DFT results

NH<sub>3</sub> on Mo(110) with preadsorbed ethylbenzene (1.1 molecules/nm²), 1.75 nm² cell, PhEt: ethylbenzene by RPBE//rev-vdW-DF2 (remark: the same calculation in rev-vdW-DF2 missed its lab check on clean surfaces; the clean surface's cell may differ in width) -> change in adsorption energy from the clean surface (positive if weaker) 0.10 eV
Si (silicon), complex formed by a substitutional gallium dopant and an interstitial hydrogen atom, charge 0, Cs symmetry, local vibrational mode: the 2nd highest of 2 by DFT (r2SCAN) (remark: less sure, as it changed much in a smaller cell) -> share of the mode's kinetic energy (on the defect's H) 0.25, share of the mode's kinetic energy (on a Si 1.50 Å from the defect's H) 0.22, share of the mode's kinetic energy (on a nearby Si) 0.15, angle of the motion from a ⟨111⟩ direction (for the defect's H) 26 degrees
gaseous NbCl4F in the saturated vapor over solid Nb4Cl16F4, crystalline molecular solid, P-1 symmetry, primitive-cell Z = 1 by r2SCAN-D4//rev-vdW-DF2 (remark: the same calculation in rev-vdW-DF2 missed its lab check on differences between like compounds; melting and decomposition are ignored) -> mole fraction (at the temperature where the vapor pressure is 1 Torr) 1
substrate-free HfO<sub>2</sub> film 6 cation layers thick, cut parallel to the (-111) plane of the monoclinic P21/c crystal, bare, doped with 1 La for Hf and 1 F for O per 44 Å² cell, dopants in the outermost cation layer by one-shot HSE06 on r2SCAN+rVV10 orbitals and geometries (remark: the same calculation in r2SCAN+rVV10 missed its lab check) -> segregation energy from the film's middle (negative if favorable) -2.792 eV per La
second transition state in the aqueous oxidation of the Ge-H bond of Ge(SiH3)2F-H (a cluster model of SiGe) by HO2⁻, 3 further explicit waters, etchant at 1 mol/L, multistep oxidation; at this point: Ge-O forms, H-O forms, Ge-H breaks, O-O breaks and H transfer by B3LYP-D4/C-PCM -> Ge-H distance (bond to the leaving group) 1.662 Å, magnitude of the imaginary frequency 898 cm-1
amorphous SiO<sub>2</sub> with Si-bound CH<sub>3</sub> groups at an areal density of 4.1 nm⁻², reaction MoOCl4 → MoOCl4* (with its Mo=O added across a bond of the surface's Si, which opens), 1.45 nm² supercell, gas pressure 10 Pa by transition-state theory on optB88-vdW//r2SCAN+rVV10 (remark: r2SCAN+rVV10 missed its lab check on sticking probabilities; an unconfirmed saddle; may include the release of crowding strain; one patch of a glass that a learned potential made; the slab may have a lower form; with estimated vibrations) -> Arrhenius activation energy of the reaction from the adsorbed state (250 °C) 1.43 eV, log10 of the rate constant of the reaction from the adsorbed state in s⁻¹ (250 °C) -1.1, log10 of the reverse rate constant in s⁻¹ (250 °C) 8.0, log10 of the forward rate per site in s⁻¹, ignoring the reverse reaction (250 °C) -6.9
the reaction RuOF* → RuO* + F* on Ru(0001) precovered with 5.9 N per nm², 1.02 nm² cell by optB88-vdW//rev-vdW-DF2 (remark: the same calculation in rev-vdW-DF2 missed its lab check on clean surfaces' barriers; the barrier may be too high, as the path starts above the reactants' lowest state) -> activation barrier from the adsorbed reactant 1.03 eV, reverse activation barrier from the separately adsorbed products 1.21 eV, energy of the transition state less that on the clean surface, both relative to the gas 1.23 eV
bare TiN(100), ordered monolayer of the thiol C8H18S (R-SH → RS* + ½ H2, R = octyl), 3.2 molecules per nm², 2 per cell by optB88-vdW on rev-vdW-DF2 geometries (remark: this kind of calculation missed its lab check; such changes were mostly too negative; noisy by about 0.05 eV) -> change in work function on coating 1.01 eV
B1 lutetium monosulfide, after r2SCAN structural relaxation by DFT-PBEsol -> product ρλ of resistivity and mean free path (constant mean free path) 9.35 ×10⁻¹⁶ Ω m²
a-GaZnO (Ga:Zn = 1:2), Zn atom (bonded to 4 O; 3.97 Å from the defect) at interstitial H (charge -1; as H on metal; nearest metals Zn at 1.7 Å, Zn at 1.7 Å, Zn at 2.8 Å, Ga at 2.8 Å and Zn at 3.1 Å) by DFT (r2SCAN) (remark: not checked against measurements; a learned potential made the glass; usually not the lowest form at this charge; without the cell's charged background, about 0.2 eV higher per unit of positive charge; with the core hole its sign may differ) -> initial-state Zn 1s binding-energy shift (relative to its element's mean in the defect-free film) 0.01 eV, initial-state Zn 1s binding-energy shift (relative to the same atom without the defect) -0.20 eV
gaseous CI2, name: diiodomethylene by ωB97M-V//ωB97X-D3(BJ) (remark: not checked against measurements) -> vertical electron affinity 1.89 eV, adiabatic electron affinity 2.21 eV, anion vertical detachment energy 2.42 eV
a-In–Ga–Zn–O with cation ratio In:Ga:Zn = 5:1:6, O atom (bonded to 2 In and 2 Zn; 3.26 Å from the defect) at an O vacancy holding two H (charge 0; as two H on metals; the missing O was bonded to 2 In and 1 Ga; nearest metals Ga at 1.8 Å, In at 2.1 Å, Zn at 3.0 Å, In at 3.2 Å and Zn at 3.4 Å) by DFT (r2SCAN) (remark: not checked against measurements; a learned potential made the glass; includes a lasting rearrangement of the glass; with the core hole its sign may differ) -> initial-state O 1s binding-energy shift (relative to its element's mean in the defect-free film) -0.24 eV, initial-state O 1s binding-energy shift (relative to the same atom without the defect) -0.27 eV
Zn interstitial in a-Al<sub>3</sub>O<sub>3</sub>N, defect charge +1, energetically preferred site of each cell, arithmetic mean over cells by DFT (r2SCAN) (remark: this method missed its lab check; a learned potential made the glass) -> distance from Zn to its nearest atom 2.02 Å
interstitial F in amorphous InGaZnO4 (cooled at 3 K/ps), at a site where it rests at charge -1 as a fluoride ion, with F bonded to Ga at 1.94 Å, In at 2.17 Å, Fermi level at the conduction band minimum, against ½F2 by DFT (r2SCAN) (remark: a learned potential made the glass; not checked against measurements; one site in one model; includes a lasting rearrangement of the glass) -> formation energy (charge -1) -3.12 eV
bare Cu(111) surface, HfCl4 adsorbed on a full inhibitor layer of diethyl sulfide (bound by Et2S → C4H9S* + ½ H2; 2.7 per nm²), supercell area of 1.48 nm² by r2SCAN+rVV10 (remark: the inhibitors move aside, over an unknown barrier) -> shortest distance from the molecule's Cl to the surface's Cu 2.53 Å, shortest distance from the molecule's Hf to an inhibitor's S 2.76 Å, shortest distance from the molecule's Hf to the surface's Cu 2.82 Å, height of the precursor's Hf above the undisturbed layer's top heavy atom -1.1 Å, net Bader charge of the adsorbed molecule -0.32 e
bare α-Al2O3(0001), surface Al atom (bonded to 3 O, and to O of the adsorbate; 0.4 Å above the adsorbate-free surface's top heavy atom) beside reacted acetylacetone (enol) (split into C5H7O2 (on Al) and H (on O)), coverage 0.73 per nm² by r2SCAN ΔSCF on r2SCAN+rVV10 geometries (remark: other products may be lower) -> core-level Al 2p3/2 binding-energy shift (relative to the substrate's own line) -0.09 eV, initial-state part of the Al 2p3/2 shift (relative to the substrate's own line) -0.42 eV, final-state (screening) part of the Al 2p3/2 shift (relative to the substrate's own line) 0.33 eV
wet-etch step in which H<sub>2</sub>SO<sub>4</sub> in water breaks the Si-O bond of the SiO<sub>2</sub> cluster model Si(OSiH<sub>3</sub>)(OH)<sub>2</sub>-OSiH<sub>3</sub>, with 3 extra water molecules treated explicitly, 1 mol L⁻¹ preassembled etchant, via an associative pathway by LC-ωPBE-D3(BJ)/SMD//B3LYP-D4 (remark: this method missed its lab check; the change with temperature is unreliable) -> log10 of the Eyring rate per bond in s⁻¹ (80 °C, 1 mol/L of preassociated etchant) 0.5, log10 of the Eyring rate per bond in s⁻¹ (160 °C, 1 mol/L of preassociated etchant) 0.8
t-Hf<sub>0.5</sub>Zr<sub>0.5</sub>O<sub>2</sub> (110) slab in vacuum (P42/nmc, 4 cation layers), orientation given in the axes of a 3.6 × 3.6 × 5.2 Å cell, Hf planes alternating with Zr planes, 2 H<sub>2</sub>O per surface, in-plane cell area 26 Å² by r2SCAN+rVV10 (remark: not checked against measurements) -> change from the bulk in the spacing between cation layers 1 and 2 (counted from the surface, mean of both faces) 0.1 %, change from the bulk in the spacing between cation layers 2 and 3 (counted from the surface, mean of both faces) -0.4 %
gas-phase dissociative electron attachment e⁻ + V(O)Me → VO⁻ + CH3 by B2GP-PLYP-D3(BJ)//ωB97X-D3(BJ) (remark: not checked against measurements; spin-contaminated) -> thermochemical threshold energy at 0 K 1.28 eV
a free-standing (111) film of 5 cation layers cut from polar orthorhombic (Pca21) HfO2, polar axis c, with 4 HF taken up on each face per 45 Å² cell by r2SCAN+rVV10 (remark: not checked against measurements) -> mean bond length in cation layer 1 (counted from the polarization's positive face) 2.113 Å, mean bond length in cation layer 2 (counted from the polarization's positive face) 2.125 Å, mean bond length in cation layer 3 (counted from the polarization's positive face) 2.123 Å, mean bond length in cation layer 4 (counted from the polarization's positive face) 2.123 Å, mean bond length in cation layer 5 (counted from the polarization's positive face) 2.101 Å
amorphous Si3N4 with 4.3 NH2 and 4.3 NH per nm², reaction Ru(tmm)(CO)3 → Ru(tmm)(CO)2* + CO (Ru(tmm)(CO)3 = tricarbonyl(trimethylenemethane)ruthenium) at a full inhibitor layer of HCOOH (bound by HCOOH + NH2* → CHO2* + NH3; 4.3 per nm²), 1.16 nm² cell, gas at 10 Pa by transition-state theory on r2SCAN+rVV10 (remark: not checked against measurements; its edge-sharing tetrahedra may be unusually reactive; one patch of a glass that a learned potential made; the slab has a lower form; with estimated vibrations) -> Arrhenius activation energy of desorption of the gaseous product (250 °C) 0.22 eV, log10 of the prefactor of desorption of the gaseous product in s⁻¹ (250 °C) 14.2, log10 of the rate constant of desorption of the gaseous product in s⁻¹ (250 °C) 12.1
WC (tungsten carbide) in No. 187, cobalt diffusion by exchange with a vacancy, occupying the W lattice site, associated with a missing W atom by PBEsol on r2SCAN geometries -> magnetic moment of Co (at the transition state) 0.0 μB
hexagonal lanthanum oxide in No. 164, oxygen vacancy, 4-coordinate O site, mean O–La bond length 2.39 Å, spin-only moments 0 μB (charge +2) and 1 μB (charge +1), charge +1 in a higher-lying local minimum by DFT (r2SCAN) (remark: the host also self-traps holes; such energies were too low in their lab check) -> vertical emission energy if radiative (hole capture at charge +1) 2.03 eV, vertical photoionization energy (hole release from charge +2) 4.03 eV
CoSi<sub>2</sub>(111) (bare, Si-Co-Si termination), C atom (bonded to 2 O and C) of intact adsorbed acetic acid, surface coverage 0.91 nm⁻² by r2SCAN ΔSCF on r2SCAN+rVV10 geometries (remark: its lab check passed, but had no case like this; at best metastable, as a reacted form is lower) -> core-level C 1s binding energy (from the Fermi level, calibrated to one measured line) 287.72 eV